| Compound | System | Functional | Remark | Core-level C 1s binding-energy shift (relative to C bonded to O and 2 C in gaseous acetone) [eV] |
|---|---|---|---|---|
| Si(100)-(2×1) with the dangling bond of every dimer atom saturated by one H | C atom (in C3H7O; bonded to H, O and 2 C) of reacted acetone (turned into C3H7O (with H from the slab, on Si)), surface coverage 0.85 nm⁻² | PBEsol ΔSCF on r2SCAN+rVV10 geometries | not checked against measurements; other products may be lower | -2.77 |